Simulation summary

When Mo(CO)6 adsorbed on a full inhibitor layer of octylphosphonic acid (bound by OctPO3H2 → PC8H18O3* + ½ H2; 5.0 per nm²) on bare (100) face of TiN (at a gas pressure of 10 Pa, in a 1.78 nm² simulation cell) is calculated with transition-state theory on optB88-vdW//r²SCAN+rVV10 (remark: not checked against measurements; with estimated vibrations), the base-10 logarithm of the equilibrium fractional coverage of the intact adsorbate at 250 °C, without reactions is -7.8.
We ran rev-vdW-DF2//r²SCAN+rVV10 on MoCl5 adsorbed on a full inhibitor layer of FC6H4NH2 (bound by FC6H4NH2 → C6H5NF* + ½ H2; 2.6 per nm²), less one molecule per cell, on bare Mo(110) (1.54 nm² cell) (remark: not checked against measurements; its electronic state is in doubt) and found that its adsorption energy of the intact molecule, negative when bound is -4.75 eV.
When the reaction C2H3O2* + H2O → AcOH + OH* at a full inhibitor layer of acetic acid (bound by AcOH + OH* → C2H3O2* + H2O; 3.8 per nm²) on model Ru native oxide: disordered RuO2 overlayer on Ru(0001), 3.8 OH per nm² (at a gas pressure of 10 Pa, in a 1.57 nm² simulation cell) is calculated with transition-state theory on r²SCAN+rVV10 (remark: this method missed its lab check on layers' densities and losses; a structure isn't fully relaxed; its electronic state is in doubt; one patch of a glass that a learned potential made; other bonds change too; with estimated vibrations), the base-10 logarithm of the reverse rate coefficient in s⁻¹ at 250 °C is 10.9, the Ea for desorption of the gaseous product (Arrhenius, 250 °C) is 1.05 eV, the log10(A_des / s⁻¹) for the gaseous product at 250 °C is 18.0 and the log10 of the desorption rate constant of the gaseous product in s⁻¹ at 250 °C is 7.9.
When the reaction [C5H4N]* + HfCp2Me2 → Me* + [C5H4N]Hf(C5H5)2Me* (HfCp2Me2 = bis(cyclopentadienyl)dimethylhafnium) at a full inhibitor layer of pyridine (bound by pyridine → C5H4N* + ½ H2; 4.7 per nm²), less one molecule per cell, on clean Cu(111) surface (slab cell with a surface area of 1.48 nm²) is calculated with optB88-vdW//r²SCAN+rVV10 (remark: not checked against measurements; an unconfirmed saddle), the apparent barrier (transition state vs. separated reactants) is 1.64 eV and the energy barrier with respect to the adsorbed state is 2.53 eV.
We ran transition-state theory on ωB97M-V//r²SCAN+rVV10 on the reaction N-H* + Mn(iPr-amd)2 → N-Mn(iPr-amd)* + HiPr-amd (Mn(iPr-amd)2 = bis(N,N'-diisopropylacetamidinato)manganese) on amorphous Si3N4 surface with 4.3 NH2 nm⁻² and 4.3 NH nm⁻² (at a gas pressure of 10 Pa, in a 2.33 nm² simulation cell) (remark: r2SCAN+rVV10 missed its lab check on sticking probabilities; a higher saddle may lie on the way; its edge-sharing tetrahedra may be unusually reactive; one patch of a glass that a learned potential made; the slab has a lower form) and found that its base-10 logarithm of the reverse rate coefficient in s⁻¹ at 250 °C is 11.1 and its log10 of the reactive uptake coefficient at 250 °C is -0.5.
We ran rev-vdW-DF2//r²SCAN+rVV10 on the reaction HfCl4 → HfCl3* + Cl* at a full inhibitor layer of butyltrihydroxysilane (bound by Si(nBu)(OH)3 → SiC4H11O3* + ½ H2; 5.1 per nm²) on clean Ru(0001) surface (slab cell with a surface area of 1.57 nm²) (remark: not checked against measurements; the inhibitors move aside, over an unknown barrier; the top may be a constrained point on the way into the layer; the top of the way in, as none of the reaction's own was located) and found that its apparent barrier (transition state vs. separated reactants) is 0.39 eV and its shift of the transition-state energy by the inhibitor, inhibited less uninhibited surface, each at its best site is 2.72 eV.
We ran transition-state theory on optB88-vdW//r²SCAN+rVV10 on (dimethylamino)trimethylsilane adsorbed on bare β-Mo2N(001) (at a gas pressure of 10 Pa, in a 1.44 nm² simulation cell) (remark: not checked against measurements; its electronic state is in doubt; r2SCAN+rVV10's magnetism here may be an artefact; the slab has a lower form) and found that its base-10 logarithm of the equilibrium fractional coverage of the intact adsorbate at 250 °C, without reactions is -2.2.
When the initial uptake of Mo(CO)6 with no inhibitor on bare TiN(100) vs. a-SiO2, σ(OH) = 4.1 nm⁻² (partial pressure of the precursor: 10 Pa) is calculated with transition-state theory on rev-vdW-DF2//r²SCAN+rVV10 (no better than guessing on published processes) (remark: this method missed its lab check on sticking probabilities; first steps on ideal surfaces, not a film's selectivity; one patch of a glass that a learned potential made; the slab has a lower form; this approach missed its lab check on selectivity; uptake on TiN(100) may be too high), the log10 of the uptake rate ratio, TiN(100) versus SiO2, 150 °C is 11.5.
When RuO4 adsorbed on hydroxylated m-HfO2(-111) (2.3 terminal OH/nm², 2.3 bridging OH/nm²) (at a gas pressure of 10 Pa, in a 1.31 nm² simulation cell) is calculated with transition-state theory on HSE06-D3(BJ)//r²SCAN+rVV10 (remark: not checked against measurements), the base-10 logarithm of the equilibrium fractional coverage of the intact adsorbate at 250 °C, without reactions is -3.2.
We ran rev-vdW-DF2//r²SCAN+rVV10 on the reaction [C4H9S]* + Mo(MeCp)(CO)2(NO) → MeCp* + [C4H9S]Mo(CO)2(NO) (Mo(MeCp)(CO)2(NO) = dicarbonyl(methylcyclopentadienyl)(nitrosyl)molybdenum) at a full inhibitor layer of butanethiol (bound by BuSH → C4H9S* + ½ H2; 6.1 per nm²) on clean W(110) surface (slab cell with a surface area of 1.48 nm²) (remark: not checked against measurements; a structure isn't fully relaxed; an inhibitor lifts off the surface, over an unknown barrier; includes a rearrangement of the surface; other bonds change too; the top may be a constrained point on the way into the layer) and found that its apparent barrier (transition state vs. separated reactants) is 4.75 eV.
We ran r²SCAN+rVV10 on the reaction N-H* + HfCp(NMe2)3 → N-Hf(NMe2)3* + CpH (HfCp(NMe2)3 = (cyclopentadienyl)tris(dimethylamido)hafnium) on low-cristobalite SiO2(101) carrying 4.9 surface-bound NH2 species per nm² (slab cell with a surface area of 1.63 nm²) (remark: this method missed its lab check on barriers; a higher saddle may lie on the way; a lower path may exist; the slab has a lower form; the surface is metastable, as it has a lower form) and found that its energy barrier with respect to the adsorbed state is 1.70 eV and its apparent barrier (transition state vs. separated reactants) is 0.79 eV.
When the reaction Ru(tmm)(CO)3 → Ru(tmm)(CO)2* + CO (Ru(tmm)(CO)3 = tricarbonyl(trimethylenemethane)ruthenium) at a full inhibitor layer of (dimethylamino)trimethylsilane (bound by SiMe3(NMe2) → SiC4H12N* + CH3*; 0.9 per nm²) on clean a-Al2O3 surface (slab cell with a surface area of 1.11 nm²) is calculated with HSE06-D3(BJ)//r²SCAN+rVV10 (remark: not checked against measurements; one patch of a glass that a learned potential made), the ΔE, separated reactants → adsorbed products is 0.42 eV.
When the reaction Ru(tmm)(CO)3 → RuC7H6O3* (in which the surface's O-H bond parts; Ru(tmm)(CO)3 = tricarbonyl(trimethylenemethane)ruthenium) at a full inhibitor layer of (dimethylamino)trimethylsilane (bound by SiMe3(NMe2) + H* → SiC3H9* + C2H7N; 2.8 per nm²), less one molecule per cell, on hydroxylated wurtzite ZnO(0001), with 5.6 bridging OH per nm² (1.44 nm² cell, gas at 10 Pa) is calculated with transition-state theory on HSE06-D3(BJ)//r²SCAN+rVV10 (remark: not checked against measurements; other bonds change too; the polar slab has an unscreened field; with estimated vibrations), the base-10 logarithm of the reverse rate coefficient in s⁻¹ at 250 °C is 4.6.
We ran optB88-vdW//r²SCAN+rVV10 on the reaction Ru(dmbd)(CO)3 → Ru(dmbd)(CO)2* + CO (Ru(dmbd)(CO)3 = tricarbonyl(2,3-dimethylbutadiene)ruthenium) on (2×1)-reconstructed Si(100) with each dimer capped by one NH2 and one H (NH2 groups all on the same side of the row) (slab cell with a surface area of 1.18 nm²) (remark: r2SCAN+rVV10 missed its lab check on barriers) and found that its energy barrier with respect to the adsorbed state is 1.54 eV and its apparent barrier (transition state vs. separated reactants) is 0.77 eV.
We ran transition-state theory on HSE06-D3(BJ)//r²SCAN+rVV10 on the reaction Ru(tmm)(CO)3 → C7H5O3Ru* + H* (by C-H scission; Ru(tmm)(CO)3 = tricarbonyl(trimethylenemethane)ruthenium) at a full inhibitor layer of butanethiol (bound by BuSH + OH* → C4H9S* + H2O; 5.7 per nm²) on wurtzite CoO(0001) with 5.7 bridging OH per nm² (a model of cobalt's native oxide) (1.40 nm² cell, gas at 10 Pa) (remark: not checked against measurements; a structure isn't fully relaxed; from a constrained structure, not a true saddle; with estimated vibrations) and found that its log10(k/s⁻¹) from the adsorbed state at 250 °C is -53.0.
We ran transition-state theory on r²SCAN+rVV10 on the reaction MoO2Cl2 → MoO2Cl* + Cl* at a full inhibitor layer of aniline (bound by aniline → aniline*; 1.3 per nm²) on clean Ir(111) surface (at a gas pressure of 10 Pa, in a 1.59 nm² simulation cell) (remark: not checked against measurements; the product can fall back, so it assumes a further step that takes 1 s; with estimated vibrations) and found that its log10 of the site-normalized net reaction rate in s⁻¹ at 250 °C, with competing channels neglected is 2.0, its log10 of the site-normalized net reaction rate in s⁻¹ at 400 °C, with competing channels neglected is 1.7 and its log10 of the site-normalized net reaction rate in s⁻¹ at 550 °C, with competing channels neglected is 1.5.